DFT results

RPBE gives clean TiN(100) with adsorbed BH₃ (0.86 intact molecules per nm²) a shortest bond from adsorbate B to surface N of 1.56 Å.